At the PBEsol on HSE06 geometries level, the Y_Al–Sc_Al complex in w-aluminum nitride (charge -1, spin 1/2, about C1 symmetry, nucleus: Sc with 4 N at 2.04 to 2.11 Å, part of the defect and with the most spin) shows a Voronoi spin population of the atom of 0.288 electrons.

At the DFT-r2SCAN level, a Ge vacancy near the interface of HfO2/SiO2 on Si0.75Ge0.25(001) pseudomorphically strained to Si (7.3 Å into the Si0.75Ge0.25 from interface 4, the lower (001) face of Si0.75Ge0.25 against SiO2, at a site bonded to 1 Ge + 3 Si) (remark: one site in one model; one charge is only metastable; a nearby site is lower; a lower state of another sort isn't counted; not converged with the cell's size; the same calculation in HSE06 missed its lab check) shows an E_t − E_v (+2/+1), Si0.75Ge0.25 of -0.44 eV.

At the PBEsol on HSE06 geometries level, Cu_Mg in MgO (magnesia) (Fm-3m) (charge +1, spin 1, about Oh symmetry, nucleus: Cu with 6 O at 2.03 Å, part of the defect and with the most spin) shows a Voronoi spin population of the atom of 0.887 electrons.

At the HSE06 (partly with r²SCAN force constants) + T-matrix and Boltzmann transport level, C_Se in sphalerite zinc(II) selenide (charge -2, no free-carrier scattering, 1e20 defects/cm³) (remark: the same calculation in r2SCAN missed its lab check on dopants that give free carriers; the defect's scattering is probably a little low) shows a lattice thermal conductivity κ_L at 200 K of 19.3 W/(m·K), a lattice thermal conductivity κ_L at 400 K of 10.0 W/(m·K) and a lattice thermal conductivity κ_L at 600 K of 6.54 W/(m·K).

At the optB88-vdW//rev-vdW-DF2 level, the elementary step CH3N(CH2)CH2CH2N(CH3)CH3* + * → CH3N(CH3)CH2CH2NCH3* + CH2* on Al-terminated NiAl(100) (remark: the same calculation in rev-vdW-DF2 missed its lab check; the program warned about an electronic state) shows an energy barrier for the surface reaction from the adsorbed initial state of 0.91 eV.

According to PBEsol on HSE06 geometries, the Ti_Hf–Ga_Hf complex in HfZrO4 (HZO) (Pc) (polar orthorhombic phase, Hf and Zr in alternate (001) planes, charge 0, spin 1/2, about C1 symmetry, nucleus: Ti with 7 O at 1.85 to 2.38 Å, part of the defect, 1.85 Å from the atom with the most spin) (remark: not checked against measurements; a lower, rearranged state exists; the sign means little, as η is near 1) has a C_Q(⁴⁷Ti) of -41.3 MHz.

At the r²SCAN+rVV10 level, the reaction N-SiBr3* + NH3 → N-SiBr2(NH2)* + HBr (co-reactant's ligand exchange; following N-H* + SiBr4 → N-SiBr3* + HBr; the grafted Si is bonded to one NH of the surface) on β-Si3N4(0001) surface with 6.0 NH2/nm² and 6.0 NH/nm² (1.50 nm² cell) shows a calculated initial band gap E_g of the thin slab with its surface states of 3.26 eV and a calculated thin-slab E_g including surface states after reaction and desorption of any gaseous byproduct of 3.87 eV.

At the rev-vdW-DF2//r²SCAN+rVV10 level, the etch step (*Si)SiI3 → *SiI + SiI2(g) (SiI2 leaving; once the site has reacted with 2 HI) on (100) silicon with a 2×1 dimer reconstruction and every dimer atom singly H-terminated (1.18 nm² cell) (remark: r2SCAN+rVV10 missed its lab check on barriers) shows a reaction barrier of 1.03 eV and an overall barrier height (greatest energy of any state above any preceding one, desorption steps included) of 1.37 eV.

According to r²SCAN on r²SCAN+rVV10 geometries, a Si atom (bonded to 4 Cl, and to 2 O of the surface) of intact adsorbed SiCl4 on clean m-HfO2(001) (coverage 0.95 per nm²) (remark: the surface is metastable, as it has a lower form; at best metastable, as a reacted form is lower) has an atoms-in-molecules (AIM) charge on Si in the ground state of 2.98 e, a Bader atomic charge q(Si) in the core-hole final state, hole charge counted of 2.44 e and an extra electrons in the adsorbate's Bader volumes with the core hole relative to the ground state (overestimate of charge transfer) of 0.45.

At the DFT-HSE06 level, Co_Mo with adjacent adsorbed H in monolayer 2H-MoS2 without substrate shows a favored charge state with the Fermi energy at the gap centre of 0.00 e, a maximum stable charge state of 1 e and a most negative thermodynamically stable charge of -1 e.

According to RPBE, the fcc Ir Σ9 (221)[1-10] symmetric tilt GB (pulled along its normal at 0 K with the lateral lattice held, 76-site bicrystal 5.4 Å across at its narrowest with boundaries 13 Å apart, 450 eV cutoff) (remark: not checked against measurements; usually a few % past an instability) has an ideal tensile strength (maximum normal stress) of 28.6 GPa.

At the DFT-r2SCAN level, a Ga atom (bonded to 4 O; to 5 O without the defect; 3.94 Å from the defect) at an O vacancy with one H 3.0 Å away (charge -1; as H on metal; the missing O was bonded to 3 Ga; the metals nearest to the vacant site are Ga at 1.0 Å, Ga at 1.8 Å, Ga at 2.5 Å, Ga at 3.0 Å and Ga at 3.2 Å) in non-crystalline Ga2O3 (remark: not checked against measurements; a learned potential made the glass; metals trap two of the electrons; includes a lasting rearrangement of the glass; without the cell's charged background, about 0.2 eV higher per unit of positive charge; with the core hole its sign may differ) shows a Ga 1s BE shift (initial state only) vs. mean Ga BE of the defect-free film of -0.12 eV and a change in the atom's initial-state Ga 1s binding energy on introducing the defect of 0.00 eV.